{"compound": "Ca₂PtZn₃Ga₄", "space_group": "P4̄m2, tetragonal", "system": "Pt(Ga)⁰ (site 2 of 3), 30-atom simulation cell", "method": "r²SCAN", "electronic density of states near the Fermi level (within about 0.4 eV) [states/eV per atom]": 0.402}
{"compound": "TiNbV₄", "space_group": "F4̄3m, cubic", "method": "BEEF-vdW", "electronic density of states near the Fermi level (within about 0.4 eV) [states/eV per atom]": 1.668}
{"compound": "Ba₃CaIr₂O₉", "space_group": "P3̄m1, trigonal", "method": "optB88-vdW", "electronic density of states near the Fermi level (within about 0.4 eV) [states/eV per atom]": 0.502, "spin polarisation in the vicinity of the Fermi level [%]": 2.39, "highest spin magnetic moment among all atomic sites [μB]": 0.930}
{"compound": "Mg₂Pd₅Au₅", "space_group": "C2/m, monoclinic", "system": "V(Pd)⁰ (next to 8 Au, 2 Mg and 2 Pd), 36-atom simulation cell", "method": "HSE", "electronic density of states near the Fermi level (within about 0.4 eV) [states/eV per atom]": 0.264}
{"compound": "BaAg₂BiAs", "space_group": "P4/nmm, tetragonal", "method": "r²SCAN+rVV10", "electronic density of states near the Fermi level (within about 0.4 eV) [states/eV per atom]": 0.251}
{"compound": "TaMoTe₄", "system": "nanosheet", "method": "HSE", "electronic density of states near the Fermi level (within about 0.4 eV) [states/eV per atom]": 0.283}
{"compound": "TiIrGe", "space_group": "P6̄m2, hexagonal", "method": "r²SCAN", "electronic density of states near the Fermi level (within about 0.4 eV) [states/eV per atom]": 0.615}
{"compound": "Mg₇Au", "space_group": "Fm3̄m, cubic", "system": "Li(Mg) (next to 12 Mg), 1 out of 56", "method": "BEEF-vdW", "remark": "doubtful", "electronic density of states near the Fermi level (within about 0.4 eV) [states/eV per atom]": 0.480}
{"compound": "Zr₄PtGa", "space_group": "P4/mcc, tetragonal", "method": "HSE", "electronic density of states near the Fermi level (within about 0.4 eV) [states/eV per atom]": 0.898}
{"compound": "WSi₅C₆", "space_group": "Pmm2, orthorhombic", "system": "V(W)⁰, 48-atom simulation cell", "method": "GFN1-xTB (tight binding)", "electronic density of states near the Fermi level (within about 0.4 eV) [states/eV per atom]": 0.196}
{"compound": "Y₆CoCu₅", "space_group": "C2/m, monoclinic", "method": "BEEF-vdW", "electronic density of states near the Fermi level (within about 0.4 eV) [states/eV per atom]": 0.754}
{"compound": "Nb₂MoRu", "space_group": "P4/mmm, tetragonal", "method": "r²SCAN+SOC", "electronic density of states near the Fermi level (within about 0.4 eV) [states/eV per atom]": 0.485}
{"compound": "NbRu₆Al₅", "space_group": "C2/m, monoclinic", "method": "r²SCAN+rVV10", "electronic density of states near the Fermi level (within about 0.4 eV) [states/eV per atom]": 0.623}
{"compound": "Mg₄Rh₅Zn", "space_group": "P4/mmm, tetragonal", "system": "V(Mg)⁰ (8-fold site), 40-atom simulation cell", "method": "r²SCAN+SOC", "electronic density of states near the Fermi level (within about 0.4 eV) [states/eV per atom]": 0.784}
{"compound": "TiCr₂", "space_group": "Fd3̄m, cubic", "system": "substitutional vanadium impurity at the Cr site, 1 out of 16", "method": "DFT-LDA", "electronic density of states near the Fermi level (within about 0.4 eV) [states/eV per atom]": 0.719}
{"compound": "HfMoN₂", "space_group": "P6̄m2, hexagonal", "system": "V(N)⁰ (next to 3 Hf and 3 Mo), 32-atom simulation cell", "method": "GGA-PBEsol", "electronic density of states near the Fermi level (within about 0.4 eV) [states/eV per atom]": 0.398}
{"compound": "HfTiNi2Si2", "space_group": "Pmn21", "system": "neutral Hf vacancy, 24-atom cell", "method": "GGA-PBEsol", "electronic density of states near the Fermi level (within about 0.4 eV) [states/eV per atom]": 0.677}
{"compound": "Co₂PdAl₃", "space_group": "P4/mmm, tetragonal", "system": "V(Pd)⁰, 24-atom simulation cell", "method": "DFT-LDA", "electronic density of states near the Fermi level (within about 0.4 eV) [states/eV per atom]": 0.449}
{"compound": "AuAg₅In₂", "space_group": "Pbam, orthorhombic", "system": "V(Au)⁰, 32-atom simulation cell", "method": "GGA-PBEsol", "electronic density of states near the Fermi level (within about 0.4 eV) [states/eV per atom]": 0.297}
{"compound": "Ta3Ti2C5", "space_group": "R-3m", "system": "neutral Ta vacancy (site 2 of 2), 40-atom cell", "method": "GGA-PBEsol", "electronic density of states near the Fermi level (within about 0.4 eV) [states/eV per atom]": 0.246}
{"compound": "MgPt₃", "space_group": "Cmmm, orthorhombic", "system": "Ag(Pt) (next to 4 Mg and 8 Pt), 2.78% Ag-doped", "method": "HISS", "electronic density of states near the Fermi level (within about 0.4 eV) [states/eV per atom]": 0.463}
{"compound": "MnAu₂Ga", "space_group": "Fm3̄m, cubic", "system": "Mn(Au)⁰, 32-atom simulation cell", "method": "r²SCAN+rVV10", "electronic density of states near the Fermi level (within about 0.4 eV) [states/eV per atom]": 0.357, "spin polarisation in the vicinity of the Fermi level [%]": -24.88, "net spin magnetization integrated over the cell [μB]": 37.81, "highest spin magnetic moment among all atomic sites [μB]": 4.231}
{"compound": "HfWRuC", "space_group": "P-6m2", "system": "neutral W interstitial, 32-atom cell", "method": "HSE", "electronic density of states near the Fermi level (within about 0.4 eV) [states/eV per atom]": 0.406}
{"compound": "Y₄O", "space_group": "Pm3̄m, cubic", "system": "Cl(O), 1 out of 8", "method": "HISS", "electronic density of states near the Fermi level (within about 0.4 eV) [states/eV per atom]": 1.055}
{"compound": "CuCr2Se4", "space_group": "I41/amd", "method": "DFT-LDA", "electronic density of states near the Fermi level (within about 0.4 eV) [states/eV per atom]": 0.344, "spin polarisation in the vicinity of the Fermi level [%]": 67.96, "highest spin magnetic moment among all atomic sites [μB]": 3.060, "experimental value": "CuCr2Se4 (spinel, Fd-3m): ordered moment 2.3179 μB (for Cr, 298 K, B site)"}
{"compound": "TaW₂Mo₃", "space_group": "P4/mmm, tetragonal", "system": "V(W)⁰, 24-atom simulation cell", "method": "HSE", "electronic density of states near the Fermi level (within about 0.4 eV) [states/eV per atom]": 0.528}
{"compound": "D019 MoIr₃", "system": "Lu(Mo), 1 out of 6", "method": "TPSS", "electronic density of states near the Fermi level (within about 0.4 eV) [states/eV per atom]": 0.551}
{"compound": "TiAl₂", "space_group": "P6₃/mmc, hexagonal", "method": "HSE12s", "electronic density of states near the Fermi level (within about 0.4 eV) [states/eV per atom]": 0.288}
{"compound": "WMoGe₂Si₂", "space_group": "Amm2, orthorhombic", "method": "BLYP", "electronic density of states near the Fermi level (within about 0.4 eV) [states/eV per atom]": 0.190}
{"compound": "YZr₅N₆", "space_group": "C2/m, monoclinic", "system": "Hᵢ⁰, 36-atom simulation cell", "method": "HSE", "electronic density of states near the Fermi level (within about 0.4 eV) [states/eV per atom]": 0.255}
{"compound": "Zr₈C₄O₃", "space_group": "C2/m, monoclinic", "system": "V(C)⁰ (site 1 of 3), 30-atom simulation cell", "method": "HSE", "electronic density of states near the Fermi level (within about 0.4 eV) [states/eV per atom]": 0.335}
{"compound": "ZrTiTe4", "space_group": "P2/m", "system": "Sn substituting for Ti, 1 in 4", "method": "HSE06+D3(BJ)", "electronic density of states near the Fermi level (within about 0.4 eV) [states/eV per atom]": 0.269}